DFT results

At the detailed balance with unit sticking on RPBE//rev-vdW-DF2 level, MoH2Cp2 adsorbed on Mo(110) (remark: the same calculation in rev-vdW-DF2 missed its lab check on binding energies; some starts fell apart, so it may be short-lived) shows a log10(k_des/s⁻¹) at 200 °C of 8.3, a log10(k_des/s⁻¹) at 300 °C of 10.0 and a log10(k_des/s⁻¹) at 400 °C of 11.2.